Simulation summary

crystal, case, method, remark, ΔH(298 K) relative to separated reactants [kJ mol⁻¹]
product complex of the gas-phase ligand exchange BH(CH3)2 + BH3 → BH2CH3 + BH2CH3, singlet, ωB97M-V//ωB97X-D3(BJ), not checked against measurements, -131.8
product complex of the gas-phase abstraction Ru(CH2CHCH2)2(cod) + OH → Ru(cyclo[CH2CH2CHCHCH2CHCHCH])(CH2CHCH2)2 + H2O, "doublet; cod: 1,5-cyclooctadiene", PW6B95-D3(BJ)//ωB97X-D3(BJ), not checked against measurements, -127.2
reactant adduct in the vapor-phase ligand-exchange step SiH3N(CH3)2 + SnCl4 → SiH2ClN(CH3)2 + SnHCl3, singlet, PBE0-D3(BJ)//ωB97X-D3(BJ), not checked against measurements, -44.7
an intermediate of the gas-phase protolysis TiCpCl3 + N2H4 → Ti(NH2NH)CpCl2 + HCl, "singlet, whose only reacting bonds are the old H-N and the new Ti-N", r2SCAN-D4//ωB97X-D3(BJ), not checked against measurements, -28.3
ligand-exchange intermediate for TaH2I3(g) + BH3(g) → TaH3I2(g) + BH2I(g), "singlet, with both the old and the new bonds", PW6B95-D3(BJ)//ωB97X-D3(BJ), not checked against measurements, -113.8
post-reactive complex in the gas-phase reaction of GaClF2 with HCl to give GaCl2F and HF, singlet, ωB97M-V//ωB97X-D3(BJ), not checked against measurements, -71.1
entrance complex for the TaF4 + GeH3F abstraction channel of the gas-phase TaF5 + GeH3 reaction, doublet, ωB97M-V//ωB97X-D3(BJ), not checked against measurements; strong spin-orbit coupling is left out, -14.8
the reactant complex of the gas-phase ligand exchange Ga(CH3)2F + Al(CH3)3 → Ga(CH3)3 + Al(CH3)2F, singlet, r2SCAN-D4//ωB97X-D3(BJ), not checked against measurements, -63.0